{"compound": "clean (110) surface of molybdenum", "system": "surface Mo atom (bonded to 10 Mo, and to 2 O and Ru of the adsorbate; level with the adsorbate-free surface's top heavy atom) beside intact adsorbed Ru(acac)3, coverage 0.65 per nm²", "method": "r²SCAN+rVV10", "remark": "partly dissociated, with a bond stretched by over 18%; at best metastable, as a reacted form is lower", "length of the shortest molybdenum–molybdenum bond [Å]": 2.68, "Mo-Mo bond length (max) [Å]": 3.21, "shortest Mo(surface)–O(adsorbate) bond length [Å]": 2.09, "maximum bond length r_max(Mo–O_ads) [Å]": 2.17, "bond length between surface Mo and adsorbate Ru [Å]": 2.70}